Calculated properties

- α-cristobalite SiO2(101) with 4.9 single silanols per nm², gain peak (mostly the bend of CH bonded to two C and Ir) in the infrared difference spectrum (after less before, reacting groups only, field normal to the surface, 20 cm-1 line width) of the step O-H* + Ir(MeCp)(chd) → O-Ir(chd)* + MeCpH (chd = 1,3-cyclohexadiene), 1.6 nm² cell: r2SCAN+rVV10 (remark: such values missed their lab check in r2SCAN+rVV10; the product may have lower forms) band position (harmonic approximation) 1084 1/cm
- [Y(C2H3O2)2(H2O)5]+ in water, tricapped trigonal prismatic, singlet, ligand bound by 4 carboxyl O; ligand, in any protonation state: acetate: ωB97M-V/SMD//B3LYP-D4 with no outer waters E_HOMO -10.599 eV, LUMO eigenvalue (state may have diffuse character) 0.466 eV, solvation energy from a continuum solvent model -322.6 kJ mol⁻¹, μ (center-of-mass origin) 4.06 D
- pristine monoclinic HfO2(-111), C atom (in C6H18N3Zr; bonded to 3 H and N; one of 6 alike) of the adsorbed product of the step Zr(NMe2)4 → Zr(NMe2)3* + NMe2*, adsorbate coverage of 0.76 per nm²: r2SCAN on r2SCAN+rVV10 geometries (remark: the product may have lower forms) Bader effective charge of carbon in the ground state 0.29 e, q_Bader(C) with the core hole (hole charge included) -0.80 e, adsorbate's uptake of Bader electrons in response to core ionisation (overstates the charge transfer) 0.17, initial-state C 1s CLS range over like atoms (max − min) 0.40 eV
- gaseous Ti(SH)3, name: tris(sulfanyl)titanium: binary-encounter-Bethe (BEB) theory on Hartree-Fock orbitals with an ωB97M-V threshold (remark: not checked against measurements; its ionization threshold is unsure) electron-impact total ionization cross section (TICS) at 10 eV 0.159 Å², electron-impact total ionization cross section (TICS) at 12 eV 1.01 Å², electron-impact total ionization cross section (TICS) at 15 eV 3.32 Å²
- CoCl2(10-14) with one added CoCl2 unit, reaction Co* + 2 Cl* + 2 NMe3(g) → CoCl2(NMe3)2(g) at the added Co atom (originally bonded to 4 Cl), surface unit cell of 1.49 nm²: HSE06-D3(BJ)//r2SCAN+rVV10 (remark: not checked against measurements) overall reaction energy, normalised to the number of atoms removed -1.19 eV
- RhCp(CO)2 adsorbed on Rh(211) precovered with 7.3 CO per nm², 1.78 nm² surface supercell: RPBE//rev-vdW-DF2 (remark: the same calculation in rev-vdW-DF2 missed its lab check on clean surfaces; a bond is so stretched that an adsorbate may be little more than its pieces; it may split as it lands) E_ads − E_ads(clean surface), positive if weaker 2.40 eV
- a-InZnO (In:Zn = 1:3), O atom (bonded to 1 In and 3 Zn; 3.14 Å from the defect) at an O vacancy with one H 3.2 Å away (charge -1; as H on metal; the missing O was bonded to 4 Zn; the metals nearest to the vacant site are Zn at 1.5 Å, Zn at 1.6 Å, Zn at 2.0 Å, Zn at 2.7 Å and Zn at 3.2 Å): r²SCAN (remark: such values missed their lab check; a learned potential made the glass; it may ionize in a larger cell; metals trap two of the electrons, and in HSE06 such forms are almost never as stable as charge +1) ¹⁷O NMR quadrupolar coupling parameter C_Q 1.75 MHz, asymmetry parameter η of the electric field gradient tensor 0.56
- conversion of HCl and Al(OH)2(NH2)(H2O) to NH3 and AlCl(OH)2(H2O) in an aqueous medium, 1 M undissociated species in pure water, implicit solvent only: LC-ωPBE-D3(BJ)/SMD//B3LYP-D4 (remark: checked against only a few measurements) Gibbs free energy change for the reaction at 25 °C -8.8 kJ mol⁻¹